Simulation summary

Calculations on α-CsPbI3 (space group Pm-3m) with r²SCAN+rVV10 yield a D_calc of 4.86 g/cm^3, an E_hull (compound itself excluded from the hull) of 59 meV/atom and an atomization energy per atom of 2.79 eV/atom.
Calculations on tetragonal BiOI with vdW-DF3-opt2 yield a D_calc of 7.93 g/cm^3 and an E_hull (compound itself excluded from the hull) of -57 meV/atom. As measured, it has a density of 7.922 g/cm³.
With DFT-r2SCAN, we obtain for tetragonal LuNiBC (space group No. 129) a D_calc of 9.38 g/cm^3, an E_hull (compound itself excluded from the hull) of -59 meV/atom, an atomization energy per atom of 6.34 eV/atom and a density of states at the Fermi level of 0.16 per eV per atom.
With DFT-r2SCAN, we obtain for SrGa2 (space group P6/mmm) a D_calc of 4.90 g/cm^3, an atomization energy per atom of 3.09 eV/atom and a density of states at the Fermi level of 0.385 per eV per atom.
Calculations on CaRuIrSi2 (space group I-4m2) with DFT-r2SCAN yield a D_calc of 7.71 g/cm^3, an E_hull (compound itself excluded from the hull) of -23 meV/atom, an atomization energy per atom of 5.90 eV/atom and a density of states at the Fermi level of 0.49 per eV per atom.
Calculations on trigonal Li2CaO2 (space group No. 164) with DFT-r2SCAN yield a D_calc of 2.74 g/cm^3, an E_hull (compound itself excluded from the hull) of 26 meV/atom and an atomization energy per atom of 4.63 eV/atom.
With DFT-r2SCAN, we obtain for trigonal InGaTeO6 (space group No. 149) a D_calc of 6.59 g/cm^3, an E_hull (compound itself excluded from the hull) of 16 meV/atom and an atomization energy per atom of 4.34 eV/atom.
Calculations on orthorhombic Cd2GeO4 (space group No. 33) with r²SCAN+rVV10 yield a D_calc of 6.61 g/cm^3, an E_hull (compound itself excluded from the hull) of 23 meV/atom and an atomization energy per atom of 4.17 eV/atom. In experiments on Cd2GeO4 (olivine, Pnma), the density is 6.4 g/cm³ (direct density measurement).
Calculations on monoclinic ZrSn3O8 (space group No. 3) with DFT-r2SCAN yield a D_calc of 6.61 g/cm^3, an E_hull (compound itself excluded from the hull) of 35 meV/atom and an atomization energy per atom of 5.49 eV/atom.
With DFT-r2SCAN, we obtain for rhombohedral ScBe3AlC3 (space group No. 160) a D_calc of 3.10 g/cm^3, an E_hull (compound itself excluded from the hull) of 45 meV/atom and an atomization energy per atom of 5.64 eV/atom.
Calculations on rhombohedral Na3VO3S (space group No. 161) with DFT-r2SCAN yield a D_calc of 2.61 g/cm^3, an E_hull (compound itself excluded from the hull) of -7 meV/atom and an atomization energy per atom of 4.52 eV/atom.
With DFT-r2SCAN, we obtain for Rb2LiVO4 (space group Cmc21) a D_calc of 3.61 g/cm^3, an E_hull (compound itself excluded from the hull) of -21 meV/atom and an atomization energy per atom of 4.83 eV/atom.
With DFT-r2SCAN, we obtain for tetragonal NpAu2Si2 (space group No. 139) a D_calc of 12.13 g/cm^3, an E_hull (compound itself excluded from the hull) of -71 meV/atom, an atomization energy per atom of 4.63 eV/atom and a density of states at the Fermi level of 0.26 per eV per atom.
Calculations on monoclinic NpGeAs (space group No. 11) with DFT-r2SCAN yield a D_calc of 9.07 g/cm^3, an E_hull (compound itself excluded from the hull) of 143 meV/atom, an atomization energy per atom of 4.48 eV/atom and a density of states at the Fermi level of 0.16 per eV per atom.
Calculations on hexagonal UB2 (space group No. 191) with DFT-PBE yield a D_calc of 13.02 g/cm^3, an E_hull (compound itself excluded from the hull) of -162 meV/atom, an atomization energy per atom of 6.85 eV/atom and a density of states at the Fermi level of 0.83 per eV per atom. Experiment gives it a density of 12.69 g/cm³ (hexagonal, theoretical (X-ray) density) and a cohesive energy of 430.3 kcal/mol (derived from the formation enthalpy).
Calculations on trigonal BiHg2Zr4N3 (space group No. 164) with DFT-r2SCAN yield a D_calc of 9.94 g/cm^3, an atomization energy per atom of 5.22 eV/atom and a density of states at the Fermi level of 0.35 per eV per atom.
Calculations on B2 PdAl (space group Pm-3m) with DFT-r2SCAN yield a D_calc of 7.80 g/cm^3, an atomization energy per atom of 4.74 eV/atom and a density of states at the Fermi level of 0.297 per eV per atom. When PdAl (Pm-3m) is measured, the density is 7.812 g/cm³ (cubic, phase stable above 1128 K, X-ray).
With DFT-PBE, we obtain for tetragonal LiTiO2 (space group No. 141) a D_calc of 4.10 g/cm^3, an E_hull (compound itself excluded from the hull) of -24 meV/atom, an atomization energy per atom of 5.92 eV/atom and a density of states at the Fermi level of 0.31 per eV per atom. Experiment gives LiTiO2 (Fm-3m) a density of 3.8 g/cm³ (powder, cubic, disordered Li and Ti).
Calculations on orthorhombic TlBO2 (space group No. 36) with r²SCAN+rVV10 yield a D_calc of 6.93 g/cm^3, an E_hull (compound itself excluded from the hull) of 64 meV/atom and an atomization energy per atom of 5.51 eV/atom.
With DFT-r2SCAN, we obtain for half-Heusler TiNiSn a D_calc of 7.27 g/cm^3, an E_hull (compound itself excluded from the hull) of -144 meV/atom and an atomization energy per atom of 4.78 eV/atom. In experiments on it, the density is 7.14 g/cm³ (AgAsMg type, powder, X-ray density).
Calculations on hexagonal La2Rh2Br (space group No. 194) with r²SCAN+rVV10 yield a D_calc of 7.05 g/cm^3, an E_hull (compound itself excluded from the hull) of 56 meV/atom, an atomization energy per atom of 5.44 eV/atom and a density of states at the Fermi level of 0.59 per eV per atom.
With DFT-r2SCAN, we obtain for tetragonal AcPt2Ge2 (space group No. 139) a D_calc of 12.23 g/cm^3, an atomization energy per atom of 5.48 eV/atom and a density of states at the Fermi level of 0.375 per eV per atom.
Calculations on monoclinic Mg5Ni3Si4 (space group No. 6) with DFT (LDA) yield a D_calc of 3.86 g/cm^3 and a density of states at the Fermi level of 0.38 per eV per atom.
Calculations on hexagonal LaNbO2F4 (space group No. 176) with r²SCAN+rVV10 yield a D_calc of 4.94 g/cm^3 and an atomization energy per atom of 6.31 eV/atom.
Calculations on orthorhombic BaSc2Te4 (space group No. 62) with r²SCAN+rVV10 yield a D_calc of 5.49 g/cm^3, an E_hull (compound itself excluded from the hull) of -32 meV/atom and an atomization energy per atom of 4.62 eV/atom.
Calculations on cubic Sr2GaSbO6 (space group No. 225) with DFT-r2SCAN yield a D_calc of 6.27 g/cm^3, an E_hull (compound itself excluded from the hull) of 7 meV/atom and an atomization energy per atom of 5.04 eV/atom. Experimentally, Sr2GaSbO6 (tetragonal, I4/m) has a density of 6.22 g/cm³.
With r²SCAN+rVV10, we obtain for MgGeTeO6 (space group P-31c) a D_calc of 5.53 g/cm^3, an E_hull (compound itself excluded from the hull) of 2 meV/atom and an atomization energy per atom of 4.69 eV/atom.
With DFT-PBE, we obtain for tetragonal Ca2Au2Pb (space group No. 127) a D_calc of 8.82 g/cm^3, an E_hull (compound itself excluded from the hull) of -35 meV/atom, an atomization energy per atom of 3.28 eV/atom and a density of states at the Fermi level of 0.41 per eV per atom.
With r²SCAN+rVV10, we obtain for orthorhombic K3Cu3Se2S (space group No. 63) a D_calc of 3.28 g/cm^3, an E_hull (compound itself excluded from the hull) of 28 meV/atom and an atomization energy per atom of 3.43 eV/atom.
Calculations on orthorhombic BaAl2 (space group No. 74) with DFT-r2SCAN yield a D_calc of 3.89 g/cm^3, an E_hull (compound itself excluded from the hull) of 9 meV/atom, an atomization energy per atom of 3.36 eV/atom and a density of states at the Fermi level of 0.11 per eV per atom.
With r²SCAN+rVV10, we obtain for wolframite-type MgMoO4 a D_calc of 4.73 g/cm^3, an E_hull (compound itself excluded from the hull) of -76 meV/atom and an atomization energy per atom of 5.73 eV/atom.
With DFT-r2SCAN, we obtain for monoclinic NaMgSbO4 (space group No. 7) a D_calc of 4.19 g/cm^3, an E_hull (compound itself excluded from the hull) of 62 meV/atom and an atomization energy per atom of 4.45 eV/atom.